DFT results

Compound & Case & Functional & Remark & Shortest O–Al bond length [angstrom] & Longest O-Al bond distance [angstrom] & Surface–adsorbate O–Si bond length [angstrom] & H···acceptor distance of the hydrogen bond accepted from O [angstrom] \\
\hline
hydroxylated α-Al$_{2}$O$_{3}$(0001) surface with 15.3 bridging OH groups per nm² & surface O atom (bonded to 2 Al, and to Si of the adsorbate; accepting an H bond from O; 0.2 Å above the adsorbate-free surface's top heavy atom) beside the adsorbed product of the step O-H* + SiMe3Cl → O-SiMe3* + HCl, coverage 0.73 per nm² & r²SCAN+rVV10 & the product may have lower forms & 1.85 & 2.05 & 1.66 & 2.27 \\